Computed values

Task: estimate the DFT (PBEsol) result for Ga2RuCa in P4/mmm.
Answer: C13 63.28 GPa, C33 136.6 GPa, C44 65.69 GPa, unscreened plasma energy averaged over polarisation directions 3.984 eV, in-plane Drude plasma frequency 3.902 eV and free-carrier plasma energy in the c direction 4.143 eV

Task: estimate the vdW-DF2 result for SrSnSeO6 in P312.
Answer: enthalpy of formation -1.65 eV/atom